Simulation summary

zinc orthoborate (P-1), (110) facet, top layer ZnO, then Zn2O3; r²SCAN; displacement of surface zinc atoms away from the middle of the slab: -0.42 Å; displacement of surface oxygen atoms away from the middle of the slab: -0.05 Å
Mg2OS (Pmmn), (001) surface, ending in MgS over O; r²SCAN; displacement of surface sulfur atoms away from the middle of the slab: 0.11 Å; displacement of surface magnesium atoms away from the middle of the slab: -0.05 Å
Pd3K2S4 (Fddd), (001) facet, top layer K, then 2 S; r²SCAN; displacement of surface potassium atoms away from the middle of the slab: -0.07 Å
MoIn2O6 (P42/mnm), (110) facet, top layer O, then 2 O; r²SCAN; displacement of surface oxygen atoms away from the middle of the slab: 0.08 Å